Calculated properties

SiH2I2 on 4H-polytype SiC(0001) whose top Si atoms each carry one H, coverage 1.02 per nm², intact / r²SCAN+rVV10 / nearest nonbonded approach of adsorbate I to surface H: 3.39 angstrom / largest change in d(Si–H) from the free to the adsorbed molecule: 0.002 angstrom / largest change in d(I–Si) from the free to the adsorbed molecule: 0.002 angstrom